Crystal & Symmetry & System & Method & Remark & Seebeck coefficient (1e+18 cm⁻³ doping, 300 K) [μV/K] & Seebeck coefficient (1e+19 cm⁻³ doping, 300 K) [μV/K] & Seebeck coefficient (1e+20 cm⁻³ doping, 300 K) [μV/K] & Seebeck coefficient (1e+21 cm⁻³ doping, 300 K) [μV/K] \\
\hline
CaZrN$_2$ & R-3m & free holes & r2SCAN with spin–orbit coupling & The undoped crystal's own electrons and holes change the coefficient by 10 μV/K or more up to 10¹⁸ per cm³ at 900 K, and the second set's often at heavier doping and lower temperature too. Those values hang on the gap, and on giving electrons and holes the same relaxation time. r2SCAN usually makes a gap too narrow. HSE06 gives these bands a gap of 1.38 eV & 467 & 276 & 115 & 37 \\